First-principles data

crystal  space group  case  functional  remark  result
clean Ru(0001)  -  reaction [C4H7O]* + HfCp(NMe2)3 → NMe2* + [C4H7O]Hf(C5H5)(NMe2)2* (HfCp(NMe2)3 = (cyclopentadienyl)tris(dimethylamido)hafnium) at a full inhibitor layer of butanal (bound by butanal → C4H7O* + ½ H2; 3.8 per nm²), less one molecule per cell,, 1.57 nm² surface unit cell, gas-phase pressure of 10 Pa  transition-state theory on r2SCAN+rVV10  not checked against measurements; from a constrained structure, not a true saddle; with estimated vibrations  log10 of the prefactor of the reaction from the adsorbed state in s⁻¹ (250 °C) 8.4; log10 of the rate constant of the reaction from the adsorbed state in s⁻¹ (250 °C) 2.0
ferroelectric Pca2_1 Hf0.5Zr0.5O2(001) film sandwiched between Re(0001) electrodes under short-circuit conditions  -  8 cation planes thick, ordered alloy, hcp Re strained to fit the film, abrupt single-domain model, polarization counted from cubic fluorite, planes counted from the interface that the polarization points away from  r2SCAN+rVV10  not checked against measurements; the electrode is strained by up to 5.5%  out-of-plane polar cation-anion offset in cation plane 2 0.30 Å; out-of-plane polar cation-anion offset in cation plane 3 0.32 Å; out-of-plane polar cation-anion offset in cation plane 4 0.32 Å; out-of-plane polar cation-anion offset in cation plane 5 0.33 Å; out-of-plane polar cation-anion offset in cation plane 6 0.33 Å; out-of-plane polar cation-anion offset in cation plane 7 0.33 Å
clean W(110)  -  reaction MoOF4 → MoOF3* + F* at a full inhibitor layer of acetic acid (bound by AcOH → C2H3O2* + ½ H2; 7.4 per nm²), 1.48 nm² periodic slab model  rev-vdW-DF2//r2SCAN+rVV10  not checked against measurements; the inhibitors move aside, over an unknown barrier  reaction energy (from the separated reactants to the adsorbed products) -0.40 eV
layered hexagonal (held flat) GaN with B on 8.33% of the cation sites  -  clamped to the wurtzite phase's (0001) plane at +2% biaxial strain, one quasi-random Ga44B4N48 cell  HSE06 on r2SCAN+rVV10 geometries  not checked against measurements  energy relative to the wurtzite film 414.6 meV per formula unit
near-interface oxygen vacancy in a-Al2O3/a-InGa3Zn2O8  -  1.2 Å into the amorphous Al2O3 from interface 1, total charge +2, reaction: H in the O vacancy + H on a nearby anion → the vacancy + H2  r2SCAN + transition-state theory with a kT/h prefactor  one path at one site in one model; may include a change elsewhere in the stack; not checked against measurements  log10 of the zero-point-corrected forward rate per second (at 125 °C) -4.4; log10 of the zero-point-corrected forward rate per second (at 400 °C) 2.9; log10 of the zero-point-corrected reverse rate per second (at 125 °C) 6.8; log10 of the zero-point-corrected reverse rate per second (at 400 °C) 9.5
In-Ga-Zn oxide (amorphous, 3:1:2 metal atomic ratio)  -  In atom (bonded to 6 O; 3.29 Å from the defect) at an O vacancy (charge 0; the missing O was bonded to 2 In and 1 Ga; nearest metals In at 1.7 Å, In at 1.9 Å, Ga at 2.3 Å, In at 3.3 Å and In at 3.7 Å)  r2SCAN  not checked against measurements; a learned potential made the glass; it may ionize in a larger cell; with the core hole its sign may differ  initial-state In 1s binding-energy shift (relative to its element's mean in the defect-free film) -0.35 eV; initial-state In 1s binding-energy shift (relative to the same atom without the defect) -0.14 eV
β-Si3N4  P63/m  C on N's site next to Ge on Si's site, charge +1, C1 symmetry  r2SCAN  -  bond length C-N (at the defect) 1.687 Å; net spin moment 0 μB
gas-phase ion-pair formation e⁻ + Rh(C5Me5)(cod) → Rh(cod)⁺ + C5Me5⁻ + e⁻  -  cod: 1,5-cyclooctadiene  ωB97M-V//ωB97X-D3(BJ)  not checked against measurements  thermochemical threshold energy at 0 K 8.64 eV
dissociation of SiClF3* into SiClF2* and F* on Si-terminated hexagonal MoSi2(10-11)  -  -  harmonic transition-state theory on rev-vdW-DF2  this method missed its lab check on barriers  log10 of the forward rate constant in s⁻¹ (200 °C) 2.4; log10 of the forward rate constant in s⁻¹ (300 °C) 4.1; log10 of the forward rate constant in s⁻¹ (400 °C) 5.2; log10 of the backward rate constant in s⁻¹ (300 °C, per site at unit coverages) 1.6; log10 of the reaction probability per collision from the gas (300 °C) -9.5
bare ZrN(100)  -  etch step HF(g) → F (on 1 Zr) + H (on 1 N) (HF splitting its H-F bond, starting over Zr and N), 1.36 nm² cell  r2SCAN+rVV10  not checked against measurements; no saddle was found  activation barrier (from the start of the path) 0.00 eV
gas-phase reaction As(OiPr)3 + H2O → As(OH)(OiPr)2 + iPrOH  -  -  PBE0-D3(BJ)  not checked against measurements  reaction enthalpy at 298 K 3.3 kJ/mol; reaction entropy at 298 K and 1 bar 36 J/(mol K)
amorphous InGaZnO4 (cooled at 270 K/ps)  -  O atom (of a hydroxyl; neighbours Ga at 1.87 Å (which has 4 O), In at 2.14 Å (6 O); H at 1.022 Å; 1.02 Å from the defect) at interstitial H (charge +1; as a hydroxyl; nearest metals Ga at 2.3 Å, Zn at 2.5 Å, Zn at 2.7 Å, In at 2.8 Å and In at 3.5 Å), 1 eV broadening, energy scale calibrated to ZnO's measured peak  r2SCAN with half a core hole  such values missed their lab check; a learned potential made the glass; includes a lasting rearrangement of the glass  onset of the O K-edge absorption (where the cross-section reaches 0.25 Mb) 533.37 eV; centroid of the O K-edge absorption (over 528 to 548 eV) 540.35 eV; peak energy of the O K-edge absorption (1st of 2 peaks) 536.3 eV; peak energy of the O K-edge absorption (2nd of 2 peaks) 542.1 eV
ZrSiO4  I41/amd  As on O's site  r2SCAN with HSE06 band edges  such peaks were too low in GaN; this method missed its lab check on levels  emission peak if radiative (hole capture at charge -1) 3.10 eV
antipolar orthorhombic (Pbca) Hf0.5Zr0.5O2 with Ge on 6.25% of the cation sites  -  clamped to the polar phase's (001) plane at +2% biaxial strain, in its own lowest orientation, one quasi-random Hf15Zr15Ge2O64 cell  HSE06 on r2SCAN+rVV10 geometries  not checked against measurements  highest filled level relative to the polar Pca21 film's (aligned at the anions) 0.19 eV; lowest empty level relative to the polar Pca21 film's (aligned at the anions) -0.55 eV
In-Ga-O in the amorphous phase (In:Ga at. ratio 2:1)  -  O atom (bonded to 3 In and 1 Ga; 2.09 Å from the defect) at interstitial H (charge -1; as a hydroxyl; nearest metals In at 2.4 Å, In at 2.5 Å, In at 2.6 Å, Ga at 2.8 Å and In at 3.1 Å)  r2SCAN  not checked against measurements; a learned potential made the glass; the structure isn't a minimum in HSE06; it may ionize in a larger cell; metals trap two of the electrons, and in HSE06 such forms are almost never as stable as charge +1; without the cell's charged background, about 0.2 eV higher per unit of positive charge; with the core hole its sign may differ  initial-state O 1s binding-energy shift (relative to its element's mean in the defect-free film) -0.32 eV; initial-state O 1s binding-energy shift (relative to the same atom without the defect) -0.31 eV
bare TiN(100) surface  -  reaction Mo(PhEt)2 → C16H19Mo* + H* (by C-H scission, on the surface's metal atoms; Mo(PhEt)2 = bis(ethylbenzene)molybdenum) at a full inhibitor layer of butanethiol (bound by BuSH → C4H9S* + ½ H2; 5.6 per nm²), less one molecule per cell,, 1.78 nm² periodic slab model  optB88-vdW//r2SCAN+rVV10  not checked against measurements; a structure isn't fully relaxed; from a constrained structure, not a true saddle; its electronic state is in doubt; the reference layer relaxed to a lower form  activation barrier (from the adsorbed state) 3.53 eV